Calculated properties

CH2CHCHCH2-precovered Mo(110) (1.8 CH2CHCHCH2 per nm²) with adsorbed HCOOH, supercell area of 1.12 nm² | r2SCAN+rVV10//rev-vdW-DF2 (remark: the same calculation in rev-vdW-DF2 missed its lab check on clean surfaces; the layer has a lower arrangement that the search missed) | adsorption energy, with more negative values meaning stronger binding: -1.86 eV | adsorption energy relative to that on the clean surface (positive = destabilized): 0.07 eV
pyridine adsorbed on graphite(0001), intact molecule, surface coverage 0.77 nm^-2 | r2SCAN+rVV10 | E_ad (negative values indicate attraction to the surface): -0.49 eV
Rh(acac)3 on Rh(211) precovered with 11.2 × 10¹⁴ B atoms/cm², 1.78 nm² cell, acac: acetylacetonate | optB88-vdW//rev-vdW-DF2 (remark: the same calculation in rev-vdW-DF2 missed its lab check on clean surfaces; the surface itself rearranges) | adsorption energy, with more negative values meaning stronger binding: -2.72 eV
GaEt3 adsorbed on fluorinated monoclinic ZrO2(-111), with 18.0 F per nm², intact molecule, surface coverage 0.75 nm^-2 | rev-vdW-DF2//r2SCAN+rVV10 (remark: not checked against measurements; the surface is metastable, as it has a lower form) | E_ad (negative values indicate attraction to the surface): -0.56 eV
SiHCl3 adsorbed on Si-terminated MnP-type RhSi(011) (axes b < a < c) precovered with 20.2 Rh per nm², 1.58 nm² cell | RPBE//rev-vdW-DF2 (remark: the same calculation in rev-vdW-DF2 missed its lab check on clean surfaces; an adsorbed state may be short-lived; it may split as it lands) | adsorption energy, with more negative values meaning stronger binding: 0.25 eV | adsorption energy relative to that on the clean surface (positive = destabilized): 0.02 eV
CH3N(CH3)CHCH2 adsorbate on Ni2Al3(10-11), Al-terminated | r2SCAN+rVV10//rev-vdW-DF2 (remark: the same calculation in rev-vdW-DF2 missed its lab check) | adsorption energy, with more negative values meaning stronger binding: -2.39 eV | energy of formation from CH4(g), NH3(g) and H2(g): 2.58 eV
ZrCl4 adsorbate on the clean (110) surface of copper, intact molecule, surface coverage 0.93 nm^-2 | rev-vdW-DF2 (remark: the same calculation in r2SCAN+rVV10 missed its lab check) | E_ad (negative values indicate attraction to the surface): -2.08 eV
SiH3CH3 adsorbate on Si-terminated Mo3Si(110) bearing 8.9 Cl atoms nm⁻², supercell area of 1.35 nm² | r2SCAN+rVV10//rev-vdW-DF2 (remark: the same calculation in rev-vdW-DF2 missed its lab check on clean surfaces) | adsorption energy, with more negative values meaning stronger binding: -0.30 eV
HCl adsorbed on Ru/Si-terminated CsCl-type RuSi(110) precovered with 7.2 Cl per nm², 0.97 nm² cell | RPBE//rev-vdW-DF2 (remark: the same calculation in rev-vdW-DF2 missed its lab check on clean surfaces; an adsorbed state may be short-lived) | adsorption energy, with more negative values meaning stronger binding: 0.16 eV
InMe3 adsorbed on GaAs(110), with one OH on each top Ga and one H on each top As, intact molecule, surface coverage 0.74 nm^-2 | ωB97M-V//r2SCAN+rVV10 (remark: not checked against measurements; the surface is metastable, as it has a lower form; at best metastable, as a reacted form is lower in r2SCAN+rVV10) | E_ad (negative values indicate attraction to the surface): -1.10 eV
EtSH adsorbed on fluorinated anatase TiO2(001), with 4.7 terminal F per nm², intact molecule, surface coverage 0.78 nm^-2 | RPBE-D3//r2SCAN+rVV10 (remark: not checked against measurements; the real surface's reconstruction is left out) | E_ad (negative values indicate attraction to the surface): -0.67 eV
RuO4 on unpassivated GaN(10-10), intact molecule, surface coverage 1.01 nm^-2 | HSE06-D3//r2SCAN+rVV10 (remark: not checked against measurements; the gap nearly closes, so it's sensitive to the cell and method; at best metastable, as a reacted form is lower in r2SCAN+rVV10) | E_ad (negative values indicate attraction to the surface): -2.13 eV
NH-precovered Ru(10-15) (8.9 NH per nm²) with adsorbed NH3, supercell area of 1.35 nm² | RPBE//rev-vdW-DF2 (remark: the same calculation in rev-vdW-DF2 missed its lab check on clean surfaces) | adsorption energy, with more negative values meaning stronger binding: 0.00 eV | adsorption energy relative to that on the clean surface (positive = destabilized): 0.85 eV
Ru(EtCp)2 adsorbed on hydroxylated monoclinic HfO2(-111), with 2.3 terminal OH, 2.3 bridging OH and 2.3 H2O per nm², intact molecule, surface coverage 0.76 nm^-2 | ωB97M-V//r2SCAN+rVV10 (remark: not checked against measurements) | E_ad (negative values indicate attraction to the surface): -1.00 eV
N2O at the mono-Cl-terminated Si(111) surface, one Cl per topmost Si, intact molecule, surface coverage 0.87 nm^-2 | r2SCAN+rVV10 (remark: not checked against measurements) | E_ad (negative values indicate attraction to the surface): -0.15 eV
H2 adsorbate on the Si-terminated (011) surface of IrSi (axis setting b < a < c) precovered with 15.3 Si atoms per nm², supercell area of 1.57 nm² | r2SCAN+rVV10//rev-vdW-DF2 (remark: the same calculation in rev-vdW-DF2 missed its lab check on clean surfaces; a stray imaginary mode, so a lower structure may lie near; the layer is metastable) | adsorption energy, with more negative values meaning stronger binding: -0.07 eV | adsorption energy relative to that on the clean surface (positive = destabilized): 0.00 eV